formula & space group & theory & E$_{f}$ [eV atom⁻¹] & lab value \\
\hline
MoVCrO$_{7}$ & #2 & r2SCAN+U & -2.18 & - \\
delta-SrSiO$_{3}$ & - & r²SCAN & -3.25 & SrSiO3 (C2/c): formation enthalpy -1633.9 kJ/mol, or -3.3868 eV/atom (298 K) \\
Ce$_{2}$SrBaO$_{6}$ & #11 & r²SCAN & -3.42 & - \\
intermetallic Nd2RuAl3 & P6_3/mmc, #194 & r2SCAN+rVV10 & -0.59 & - \\
RhCaAs$_{2}$ & #62 & r²SCAN & -0.89 & - \\
Nb$_{2}$Bi$_{2}$BaO$_{9}$ & #36 & HSEsol & -2.38 & - \\
ZrNiGa & P-62m & r²SCAN & -0.69 & - \\
MgNa$_{6}$O$_{4}$ & #186 & r2SCAN+rVV10 & -1.67 & - \\